(110)-oriented orthorhombic WP surface, film 7.0 angstroms in thickness
functional: HSE06
remark: doubtful: it includes the strain energy of another functional's geometry
surface energy: 2.51 J/m2

Cd5ZnSe5Te (Pmm2, No. 25)
functional: HISS
theoretical widest gap near the Fermi level: 1.683 eV
theoretical gap between filled and empty levels: 1.683 eV